First-principles data

Ti3S2Br6 [P-3m1, No. 164] (double counting: following, kelvin: 600) was studied in PBEsol+DMFT at 600 K, where its magnetic ions' share of the states at the poorer edge of the gap by DMFT, taken as 0 if there is no gap or a wide band sets it equals 0.0 %.